When the Ti impurity in the Σ = 7 (0001) twist grain boundary of hcp ruthenium (0.75 solutes per nm² of boundary) is calculated with DFT-PBEsol (remark: the same calculation in r2SCAN missed its lab check), the ΔE_seg of the lowest-energy segregation site vs. the most stable bulk Ru site (negative = favourable) is -0.38 eV.